Computed values

With r2SCAN, we obtain for a (100)-oriented surface of PbAgLi$_2$ (No. 216) (terminated by half a layer of LiAg, with LiPb beneath) a work function of 3.41 eV.

With r2SCAN, we obtain for a (0001)-oriented surface of Rh$_3$Sc$_3$GeAs$_2$ (No. 189) (Rh$_3$As$_2$-terminated, with Sc$_3$Ge beneath) a work function of 5.39 eV.

With r2SCAN, we obtain for a (103)-oriented surface of RuMnYGe$_2$ (No. 119) (Ru-terminated, with Ge beneath) a work function of 4.36 eV.

Calculations on the (001) surface of HfZr4C5 (I4/mmm) (ending in ZrC over ZrC and HfC) with r2SCAN yield a work function of 4.04 eV.

With r2SCAN, we obtain for a (110)-oriented surface of Mg$_{23}$La$_6$Sb (No. 225) (terminated by 2 Mg, with 2 La beneath) a work function of 3.42 eV.

Calculations on a (01-1)-oriented surface of NiCuF$_5$ (No. 2) (F-terminated, with F and CuNiF beneath) with r2SCAN yield a work function of 8.62 eV.

With r2SCAN, we obtain for the (10-11) surface of K3Mn2O8 (R-3m) (ending in half a plane of K over K and O) a work function of 3.90 eV.

With r2SCAN, we obtain for a (001)-oriented surface of NbTiO$_4$ (No. 8) (terminated by half a layer of Ti, with O beneath) a work function of 3.74 eV.

Calculations on a (001)-oriented surface of MgCa$_3$Sr$_4$ (No. 123) (Sr-terminated, with Ca, Sr, Ca, Sr and Mg beneath) with r2SCAN yield a work function of 2.58 eV.

With r2SCAN, we obtain for the (101) surface of Ba3InGaSn2 (Imm2) (ending in Ga over In) a work function of 3.58 eV.

Calculations on a (10-11)-oriented surface of C14 Mg$_2$Er (terminated by 2 Mg, with Mg beneath) with r2SCAN yield a work function of 3.64 eV.

Calculations on a (100)-oriented surface of Mn (No. 217) (terminated by 2 Mn, with 2 Mn and 4 Mn beneath) with r2SCAN yield a work function of 4.25 eV. In experiments on Mn (I-43m), the work function is 4.1 eV (photoelectric).

Calculations on the (102) surface of CaMg4Si3 (P4/mmm) (ending in Mg over Si) with r2SCAN yield a work function of 3.75 eV.

With r2SCAN, we obtain for a (211)-oriented surface of La$_4$Ge$_3$ (No. 220) (La-terminated, with La and Ge beneath) a work function of 2.06 eV.

Calculations on the (100) surface of TaNb5Sb2 (P-4m2) (ending in Nb2Sb over Nb) with r2SCAN yield a work function of 3.95 eV.

With r2SCAN+rVV10, we obtain for a (110)-oriented surface of SnZnCu$_2$Te$_3$Se (No. 8) (terminated by half a layer of Te, with Cu beneath) a work function of 5.17 eV.